Calculated properties

HISS predicts that V4Pd [Fmmm] (at 12 GPa) has a density of states within about 0.2 eV of the Fermi level of 0.620 states/eV per atom.